{"formula": "4H-silicon carbide", "sg": "P63mc", "case": "Ta incorporated on the Si sublattice (TaSi), 4H polytype, charge 0, spin 1/2, on the quasi-cubic site of Si, about C1 symmetry, nucleus: Si with 4 C at 1.87 to 1.90 Å, 3.21 Å from the atom with the most spin", "xc": "r²SCAN on HSE06 geometries", "remark": "not fully relaxed", "integrated spin magnetization in the atom's Voronoi volume [electrons]": 0.024}
{"formula": "diamond cubic silicon", "case": "Au–Te complex (AuSi–TeSi), charge 0, spin 1/2, about Cs symmetry, nucleus: Si with 4 Si at 2.36 to 2.37 Å, 3.81 Å from the atom with the most spin, mean of 2 alike", "xc": "DD-PBE0 on HSE06 geometries", "integrated spin magnetization in the atom's Voronoi volume [electrons]": 0.042}
{"formula": "monoclinic hafnium oxide", "case": "Si–Sn complex (SiHf–SnHf), charge -1, spin 1/2, about C1 symmetry, nucleus: Sn with 6 O at 2.05 to 2.44 Å, part of the defect and with the most spin", "xc": "PBEsol on HSE06 geometries", "remark": "this charge is never the stable one", "integrated spin magnetization in the atom's Voronoi volume [electrons]": 0.361}